DFT results

crystal  symmetry  system  functional  result
C10H14O  Cmc21  -  r2SCAN+rVV10  electron density of states mass 3.9 m_e; effective density of conduction states at 300 K 1.9e+20 per cm³; distance to the next conduction band 0.00 eV; hole mass 3.2 m_e; hole density of states mass 4.2 m_e; effective density of valence states at 300 K 2.1e+20 per cm³
Y-Ru-Al compound Y2Ru2Al  C2/c, #15  ruthenium-99 Mössbauer spectra  r2SCAN  isomer shift against Ru metal (Ru) 0.09 mm/s; quadrupole coupling (Ru) -0.65 mm/s; field gradient Vzz (Ru) -8.35 ×10²¹ V/m²; field gradient's asymmetry (Ru) 0.38
americium titanium oxide Am2TiO3  Immm, #71  -  r2SCAN+U  sizes of spin moments (with spin-orbit coupling, Am) 5.77 μB
InB3O6  C2, #5  -  r2SCAN shifted to the HSE06 gap  refractive index at 589 nm (along b) 1.58; refractive index at 589 nm (at 26° from a) 1.59; refractive index at 589 nm (at 23° from c) 1.68
InNbF6  R-3m  -  r2SCAN shifted to the HSE06 gap  refractive index at long wavelengths 1.68; electronic permittivity 2.83; refractive index at 589 nm 1.72; birefringence at long wavelengths 0.022; birefringence at 589 nm 0.027; Abbe number 27
CaYCuTeS2  Cmcm, #63  -  r2SCAN  field gradient Vzz (S) 3.54 ×10²¹ V/m²; field gradient's asymmetry (S) 0.44; quadrupole coupling size (S) 5.94 MHz; highest NQR line (S) 3.06 MHz
cobalt aluminum fluoride CoAl2F9  C2/m, #12  -  r2SCAN+U  electrons per atom (filled shells, Co 3d) 6.5; band centre from the valence band top (filled shells, Co 3d) -4.51 eV; electrons per atom (filled shells, Al 3p) 0.5; band centre from the valence band top (filled shells, Al 3p) -3.84 eV; electrons per atom (filled shells, F 2p) 5.7; band centre from the valence band top (filled shells, F 2p) -2.34 eV
Sn2P  Cmcm  -  r2SCAN  states at Fermi level with spin-orbit coupling 0.31 per eV per atom